First-principles data

r2SCAN+U+rVV10 predicts that Ni(SO$_4$)$_2$ in C2/m has a per-atom electron population of the occupied Ni(3d) states of 8.0, a nickel 3d band centre (filled states only, valence band top at zero) of -3.55 eV, a per-atom electron population of the occupied S(3p) states of 1.2, a sulfur 3p band centre (filled states only, valence band top at zero) of -6.11 eV, a per-atom electron population of the occupied O(2p) states of 4.7 and an oxygen 2p band centre (filled states only, valence band top at zero) of -3.10 eV.